First-principles data

## Mg2Au2Ag in P4/mbm, (101) surface, 11.9 Å film
DFT-PBEsol results
work function: 3.8 eV

## SrAu<sub>3</sub>Zn<sub>2</sub> in #191, Sn-for-Zn substitution, 1/12 substitution
WC results
DOS near E<sub>F</sub> (about ±0.4 eV): 0.390 states/eV per atom